Calculated properties

Q: What does DFT-HSE06 give for a (010)-oriented CaH<sub>2</sub>F<sub>4</sub> surface (space group Fddd, No. 70) (10.1-Å-thick slab)?
A: The surface energy σ is 0.37 J/m².

Task: estimate the PET-OMAD-S (machine-learned potential) result for a (010)-oriented IrPTe surface (space group Pca2<sub>1</sub>, No. 29) (12.1-Å-thick slab).
Answer: surface energy σ 0.83 J/m²

Q: What does DFT-HSE06 give for the (110) surface of ScNi5Al4 (space group P4/mmm) (8.2 Å film) (remark: doubtful: it includes the strain energy of another functional's geometry)?
A: The surface energy σ is 1.57 J/m².

Task: estimate the BEEF-vdW result for a (100)-oriented BaCaPt surface (space group P4/nmm, No. 129) (11.8-Å-thick slab) (remark: doubtful: it includes the strain energy of another functional's geometry).
Answer: surface energy σ 0.44 J/m²

Q: What does DFT-r2SCAN give for a (110)-oriented VRh<sub>4</sub>Pt<sub>4</sub> surface (space group I4/mmm, No. 139) (11.5-Å-thick slab)?
A: The surface energy σ is 2.10 J/m².

Q: What does DFT-PBEsol give for a (110)-oriented IrBiP surface (space group P2<sub>1</sub>/c, No. 14) (8.6-Å-thick slab)?
A: The surface energy σ is 1.41 J/m².

Q: What does PET-OMat-S (machine-learned potential) give for a (10-10)-oriented Zr<sub>3</sub>Ir<sub>2</sub>RhGa<sub>3</sub> surface (space group P-62m, No. 189) (12.4-Å-thick slab)?
A: The surface energy σ is 1.93 J/m².

Task: estimate the r²SCAN+SOC result for a (100)-oriented Ba<sub>2</sub>CdSb<sub>2</sub> surface (space group Cmc2<sub>1</sub>, No. 36) (9.7-Å-thick slab) (remark: doubtful: it includes the strain energy of another functional's geometry).
Answer: surface energy σ 0.67 J/m²

Task: estimate the DFT (LDA) result for a (100)-oriented In<sub>4</sub>SbSe<sub>3</sub> surface (space group I4/mmm, No. 139) (5.9-Å-thick slab) (remark: doubtful: it includes the strain energy of another functional's geometry).
Answer: surface energy σ 0.36 J/m²

Task: estimate the DFT-HSE06 result for a (11-20)-oriented YSc<sub>2</sub>S<sub>3</sub> surface (space group P-3m1, No. 164) (5.6-Å-thick slab) (remark: doubtful: it includes the strain energy of another functional's geometry).
Answer: surface energy σ 1.00 J/m²

Q: What does DFT-HSE06 give for a (10-10)-oriented Sc<sub>3</sub>PdAl<sub>3</sub>Si<sub>2</sub> surface (space group P-62m, No. 189) (5.7-Å-thick slab) (remark: doubtful: it includes the strain energy of another functional's geometry)?
A: The surface energy σ is 1.50 J/m².

Q: What does MACE-MPA-0 (machine-learned potential) give for a (100)-oriented CuNiO<sub>2</sub> surface (space group C2/m, No. 12) (4.8-Å-thick slab)?
A: The surface energy σ is 0.78 J/m².

Q: What does PET-MAD-S 1.6 (machine-learned potential) give for a (110)-oriented SrScCuSSe<sub>2</sub> surface (space group Cmcm, No. 63) (3.7-Å-thick slab)?
A: The surface energy σ is 0.75 J/m².

Task: estimate the AM05 result for a (110)-oriented TaW<sub>2</sub>Mo surface (space group Fm-3m, No. 225) (4.5-Å-thick slab) (remark: doubtful: it includes the strain energy of another functional's geometry).
Answer: surface energy σ 3.39 J/m²

Q: What does PET-OMat-S (machine-learned potential) give for a (001)-oriented trirutile WV<sub>2</sub>O<sub>6</sub> surface (12.9-Å-thick slab)?
A: The surface energy σ is 1.33 J/m².

Task: estimate the DFT-HSE06 result for the (100) surface of Ti2WB2 (space group P4/mbm) (9.0 Å film) (remark: doubtful: it includes the strain energy of another functional's geometry).
Answer: surface energy σ 3.69 J/m²

Q: What does PET-MAD-S 1.6 (machine-learned potential) give for a (001)-oriented LaZrCu surface (space group Cmcm, No. 63) (9.9-Å-thick slab)?
A: The surface energy σ is 1.23 J/m².

Task: estimate the DFT-HSE06 result for a (110)-oriented Zr<sub>2</sub>Ni<sub>2</sub>In surface (space group Cmmm, No. 65) (11.3-Å-thick slab) (remark: doubtful: it includes the strain energy of another functional's geometry).
Answer: surface energy σ 2.01 J/m²

Task: estimate the MACE-MPA-0 (machine-learned potential) result for a (001)-oriented Zr<sub>2</sub>O surface (space group Pnnm, No. 58) (9.6-Å-thick slab) (remark: doubtful).
Answer: surface energy σ 1.69 J/m²

Task: estimate the optPBE-vdW result for a (110)-oriented WCo<sub>3</sub>Al<sub>2</sub> surface (space group P4/mmm, No. 123) (5.8-Å-thick slab) (remark: doubtful: it includes the strain energy of another functional's geometry).
Answer: surface energy σ 2.54 J/m²

Q: What does mBEEF give for the (10-11) surface of Nb2W5 (space group R-3m) (7.6 Å film) (remark: doubtful: it includes the strain energy of another functional's geometry)?
A: The surface energy σ is 3.49 J/m².

Task: estimate the PET-MAD-S 1.6+D3(BJ) (machine-learned potential) result for the (100) surface of MgHgSe2 (space group Pna21) (14.8 Å film).
Answer: surface energy σ 0.43 J/m²

Task: estimate the WC result for a (101)-oriented Ti<sub>5</sub>Rh<sub>4</sub>Pt surface (space group P4/mmm, No. 123) (11.4-Å-thick slab) (remark: doubtful: it includes the strain energy of another functional's geometry).
Answer: surface energy σ 2.51 J/m²

Q: What does DFT-PBEsol give for a (001)-oriented Zr<sub>2</sub>Zn<sub>3</sub> surface (space group Cmcm, No. 63) (8.4-Å-thick slab)?
A: The surface energy σ is 1.76 J/m².